Computed values

crystal	symmetry	system	theory	result	experiment
Sn₃Ge₂Br₈	P3̄m1	-	r2SCAN+rVV10	volume per atom 32.6 Å3/atom	-
BaLaMn₂O₆	Fm3̄m	transition: Curie	PBE+U linear response, Monte Carlo	Curie temperature from linear-response exchange parameters 535 K	BaLaMn2O6 (A-site ordered perovskite, tetragonal, P4/mmm): Curie temperature 330 K
NaAcSe₂	P6₃mc	-	an optimally tuned hybrid with spin-orbit coupling	computed energy gap 3.90 eV	-
HgFeI4	I222	-	r2SCAN+U+rVV10	enthalpy of formation -0.36 eV/atom	-